[r2SCAN] CuF3 (P6/mmm): theoretical minimum direct energy gap = 1.40 eV
[r2SCANh] Ba2SiS4 (Pnma): theoretical minimum direct energy gap = 4.17 eV, density = 3.86 g/cm3, energy relative to the most stable decomposition products = 8 meV/atom [lab value: density = 3.936 g/cm³ (orthorhombic, single crystal, X-ray density)]
[HSEsol] Cd4GeSe6 (Cc): theoretical minimum direct energy gap = 1.58 eV, density = 5.75 g/cm3, energy relative to the most stable decomposition products = 11 meV/atom [lab value: band gap = 1.77 eV (single crystal, direct, photocurrent quantum yield spectra), density = 5.75 g/cm³ (monoclinic, calculated from X-ray cell)]
[HSE06] cinnabar-type HgSe: theoretical minimum direct energy gap = 1.81 eV [lab value: HgSe (F-43m): band gap = 0.0 eV (zero-gap material)]
[r2SCAN+U] YFe2O6 (P-31m): theoretical minimum direct energy gap = 0.76 eV
[r2SCAN+U] NiFeOF3 (Pmn21): theoretical minimum direct energy gap = 2.92 eV
[HSE06] LiCaSb (Pnma): theoretical minimum direct energy gap = 1.17 eV
[HSE06] Cu2HfS2Cl2 (P-3m1): theoretical minimum direct energy gap = 1.22 eV